At the a collision-limit estimate on ωB97M(2)//PBE0-D3(BJ) level, the gas-phase reaction GeF(OH)3 → GeF(OH)2 + OH (remark: not checked against measurements) shows a log₁₀ of the upper-bound high-pressure-limit rate coefficient in s⁻¹ at 200 °C of -30.8, a log₁₀ of the upper-bound high-pressure-limit rate coefficient in s⁻¹ at 300 °C of -22.3 and a log₁₀ of the upper-bound high-pressure-limit rate coefficient in s⁻¹ at 400 °C of -16.4.

At the a collision-limit estimate on ωB97M(2)//PBE0-D3(BJ) level, the gas-phase reaction NbCl5(OH2) → NbCl5 + H2O (remark: not checked against measurements) shows a log₁₀ of the upper-bound high-pressure-limit rate coefficient in s⁻¹ at 200 °C of 9.4, a log₁₀ of the upper-bound high-pressure-limit rate coefficient in s⁻¹ at 300 °C of 10.6 and a log₁₀ of the upper-bound high-pressure-limit rate coefficient in s⁻¹ at 400 °C of 11.4.

At the a collision-limit estimate on r2SCAN-D4//PBE0-D3(BJ) level, the gas-phase reaction PdMe2(tmeda) → PdMe2 + tmeda (tmeda: tetramethylethylenediamine) (remark: not checked against measurements) shows a log₁₀ of the upper-bound high-pressure-limit rate coefficient in s⁻¹ at 200 °C of 1.1, a log₁₀ of the upper-bound high-pressure-limit rate coefficient in s⁻¹ at 300 °C of 4.3 and a log₁₀ of the upper-bound high-pressure-limit rate coefficient in s⁻¹ at 400 °C of 6.6.

At the a collision-limit estimate on PBE0-D3(BJ) level, the gas-phase reaction Sc(tBu)3 → Sc(tBu)2 + tBu (remark: not checked against measurements) shows a log₁₀ of the upper-bound high-pressure-limit rate coefficient in s⁻¹ at 200 °C of -6.1, a log₁₀ of the upper-bound high-pressure-limit rate coefficient in s⁻¹ at 300 °C of -1.5 and a log₁₀ of the upper-bound high-pressure-limit rate coefficient in s⁻¹ at 400 °C of 1.8.